Compound  Space group  Functional  Result
YCoRu  Imma  r2SCAN meta-GGA  interband part of Im ε(ω) at a photon energy of 3 eV 17; interband part of Im ε(ω) at a photon energy of 5 eV 7.7
Ag4RhLa5  P4/mmm  r2SCAN meta-GGA  interband part of Im ε(ω) at a photon energy of 3 eV 9.4; interband part of Im ε(ω) at a photon energy of 5 eV 5.8
GaNi3LaB  P6/mmm  r2SCAN meta-GGA  interband part of Im ε(ω) at a photon energy of 0.5 eV 42; interband part of Im ε(ω) at a photon energy of 0.75 eV 32; interband part of Im ε(ω) at a photon energy of 1 eV 23; interband part of Im ε(ω) at a photon energy of 1.25 eV 20; interband part of Im ε(ω) at a photon energy of 1.5 eV 18; interband part of Im ε(ω) at a photon energy of 2 eV 15
Ga2RuTi2  P4/mbm  r2SCAN meta-GGA  interband part of Im ε(ω) at a photon energy of 0.5 eV 42; interband part of Im ε(ω) at a photon energy of 0.75 eV 46; interband part of Im ε(ω) at a photon energy of 1 eV 44; interband part of Im ε(ω) at a photon energy of 1.25 eV 32; interband part of Im ε(ω) at a photon energy of 1.5 eV 30; interband part of Im ε(ω) at a photon energy of 2 eV 29
Cu4MgSc2La  R-3m  r2SCAN meta-GGA  interband part of Im ε(ω) at a photon energy of 3 eV 8.8; interband part of Im ε(ω) at a photon energy of 5 eV 7.2
Mg2FeCo3  R-3m  r2SCAN meta-GGA  interband part of Im ε(ω) at a photon energy of 3 eV 8.9; interband part of Im ε(ω) at a photon energy of 5 eV 4.9
Y3Se4  C2/m  r2SCAN+rVV10  interband part of Im ε(ω) at a photon energy of 3 eV 2.1; interband part of Im ε(ω) at a photon energy of 5 eV 6.8
Sn4PtPd3Ba2  P-4m2  r2SCAN meta-GGA  interband part of Im ε(ω) at a photon energy of 3 eV 5.2; interband part of Im ε(ω) at a photon energy of 5 eV 6.7
MgSr  C2/m  r2SCAN meta-GGA  interband part of Im ε(ω) at a photon energy of 0.5 eV 64; interband part of Im ε(ω) at a photon energy of 0.75 eV 51; interband part of Im ε(ω) at a photon energy of 1 eV 25; interband part of Im ε(ω) at a photon energy of 1.25 eV 16; interband part of Im ε(ω) at a photon energy of 1.5 eV 15; interband part of Im ε(ω) at a photon energy of 2 eV 6.6
Y2Si  P-62m  r2SCAN meta-GGA  interband part of Im ε(ω) at a photon energy of 3 eV 11; interband part of Im ε(ω) at a photon energy of 5 eV 7.1
AlPd5Y  P4/mmm  r2SCAN meta-GGA  interband part of Im ε(ω) at a photon energy of 0.5 eV 14; interband part of Im ε(ω) at a photon energy of 0.75 eV 31; interband part of Im ε(ω) at a photon energy of 1 eV 24; interband part of Im ε(ω) at a photon energy of 1.25 eV 12; interband part of Im ε(ω) at a photon energy of 1.5 eV 11; interband part of Im ε(ω) at a photon energy of 2 eV 22
Cu3MgFe2O8  R-3m  r2SCAN+U  interband part of Im ε(ω) at a photon energy of 3 eV 5.4; interband part of Im ε(ω) at a photon energy of 5 eV 3.3
Nb2V3Pt  P63/mmc  r2SCAN meta-GGA  interband part of Im ε(ω) at a photon energy of 3 eV 18; interband part of Im ε(ω) at a photon energy of 5 eV 12
Ti2VB4  Immm  r2SCAN meta-GGA  interband part of Im ε(ω) at a photon energy of 3 eV 16; interband part of Im ε(ω) at a photon energy of 5 eV 9.3
La8GeAs3Te4  R-3m  r2SCAN+rVV10  interband part of Im ε(ω) at a photon energy of 0.5 eV 2.1; interband part of Im ε(ω) at a photon energy of 0.75 eV 2.5; interband part of Im ε(ω) at a photon energy of 1 eV 1.7; interband part of Im ε(ω) at a photon energy of 1.25 eV 1.7; interband part of Im ε(ω) at a photon energy of 1.5 eV 4.2; interband part of Im ε(ω) at a photon energy of 2 eV 3.5
Ba2InSn7  P-4m2  r2SCAN meta-GGA  interband part of Im ε(ω) at a photon energy of 3 eV 13; interband part of Im ε(ω) at a photon energy of 5 eV 5.2
ZnRuGe4  I4/mcm  r2SCAN meta-GGA  interband part of Im ε(ω) at a photon energy of 3 eV 26; interband part of Im ε(ω) at a photon energy of 5 eV 15
Ag4MgCa5  P4/mmm  r2SCAN meta-GGA  interband part of Im ε(ω) at a photon energy of 3 eV 3.6; interband part of Im ε(ω) at a photon energy of 5 eV 2.7
Zn16RuLa2  R3m  r2SCAN meta-GGA  interband part of Im ε(ω) at a photon energy of 0.5 eV 118; interband part of Im ε(ω) at a photon energy of 0.75 eV 73; interband part of Im ε(ω) at a photon energy of 1 eV 54; interband part of Im ε(ω) at a photon energy of 1.25 eV 39; interband part of Im ε(ω) at a photon energy of 1.5 eV 33; interband part of Im ε(ω) at a photon energy of 2 eV 25
Ir3Ru2Ni  P2_1/m  r2SCAN meta-GGA  interband part of Im ε(ω) at a photon energy of 0.5 eV 231; interband part of Im ε(ω) at a photon energy of 0.75 eV 161; interband part of Im ε(ω) at a photon energy of 1 eV 122; interband part of Im ε(ω) at a photon energy of 1.25 eV 82; interband part of Im ε(ω) at a photon energy of 1.5 eV 61; interband part of Im ε(ω) at a photon energy of 2 eV 42
Ni3La2P4  P-4m2  r2SCAN meta-GGA  interband part of Im ε(ω) at a photon energy of 3 eV 11; interband part of Im ε(ω) at a photon energy of 5 eV 8.6
ZnCuPtNb  F-43m  r2SCAN meta-GGA  interband part of Im ε(ω) at a photon energy of 0.5 eV 2.1; interband part of Im ε(ω) at a photon energy of 0.75 eV 17; interband part of Im ε(ω) at a photon energy of 1 eV 21; interband part of Im ε(ω) at a photon energy of 1.25 eV 35; interband part of Im ε(ω) at a photon energy of 1.5 eV 49; interband part of Im ε(ω) at a photon energy of 2 eV 23
Ta6W5Ir  Immm  r2SCAN meta-GGA  interband part of Im ε(ω) at a photon energy of 3 eV 18; interband part of Im ε(ω) at a photon energy of 5 eV 18
Rh2NiMo  Pmmn  r2SCAN meta-GGA  interband part of Im ε(ω) at a photon energy of 0.5 eV 84; interband part of Im ε(ω) at a photon energy of 0.75 eV 67; interband part of Im ε(ω) at a photon energy of 1 eV 59; interband part of Im ε(ω) at a photon energy of 1.25 eV 48; interband part of Im ε(ω) at a photon energy of 1.5 eV 46; interband part of Im ε(ω) at a photon energy of 2 eV 49